the complexation reaction [CrO$_2$(OH)$_2$] + H$_4$SiO$_4$ ⇌ [CrO$_2$(H$_3$SiO$_4$)(OH)] + H$_2$O in aqueous medium (ligand, in any protonation state: silicate) was studied in r2SCAN-D4/SMD//B3LYP-D4 with no outer waters (remark: not checked against measurements, and ωB97M-V/SMD's mean absolute error on binding constants is 8.1 log units), where its log K at 25 °C equals -1.1.